First-principles data

formula & symmetry & system & method & remark & surface energy [J/m2] \\
\hline
HfZrO$_4$ (HZO) & P2$_1$ & (100) surface plane, 15.3 Å thin film & MACE-MPA-0 (machine-learned potential) & - & 1.4 \\
GeSiCSn & R3m & (11-20) surface, 3.7 Å film & MACE-MPA-0 (machine-learned potential) & - & 0.8 \\
CrB-type ZrNi(001) surface & - & 6.1 Å thin film & PBE & - & 1.9 \\
CrB-type niobium monoboride(001) surface & - & 4.8 Å thin film & PBEsol & doubtful: it includes the strain energy of another functional's geometry & 3.6 \\
Ta2VC3 & Immm & (001) surface, 9.2 Å film & PBEsol & - & 3.8 \\
GeTe (germanium monotelluride) & Pnma & (100) surface plane, 18.0 Å thin film & PBE & - & 0.1 \\
FeCoN(100) surface & Pmn2$_1$ & 7.0 Å thin film & PET-OMat-S (machine-learned potential) & - & 1.6 \\
Li$_2$MgPb(0001) surface & P6$_3$/mmc & 8.6 Å thin film & RPBE & - & 0.2 \\
CuPt-ordered GaAlAs$_2$(11$\bar{2}$0) surface & - & 4.0 Å thin film & PET-OMAD-S (machine-learned potential) & - & 0.6 \\
Al$_3$PAs$_2$(100) surface & I$\bar{4}$m2 & 5.9 Å thin film & RPBE & doubtful: it includes the strain energy of another functional's geometry & 0.8 \\
LaCuOS (lanthanum copper oxysulfide) & P4/nmm & (100) surface plane, 8.0 Å thin film & PBE & - & 0.7 \\
baddeleyite-type hafnium dioxide(001) surface & - & 10.3 Å thin film & MS2 & doubtful: it includes the strain energy of another functional's geometry & 1.7 \\